{"compound": "orthorhombic In-Sn compound In3Sn", "space_group": "Pmmn", "method": "DFT (PBE)", "formation energy [eV/atom]": 0.02}
{"compound": "monoclinic P3 Si5 Zr4", "space_group": "Pm", "method": "DFT-LDA", "formation energy [eV/atom]": -0.82}
{"compound": "VSnSe4", "space_group": "P-3m1", "method": "DFT-LDA", "remark": "doubtful: it includes the strain energy of another functional's geometry", "formation energy [eV/atom]": -0.42}
{"compound": "tetragonal cesium silver gallium chloride (Cs2AgGaCl6)", "space_group": "P4/mmm", "method": "PET-OMat-S (machine-learned potential)", "formation energy [eV/atom]": -1.48}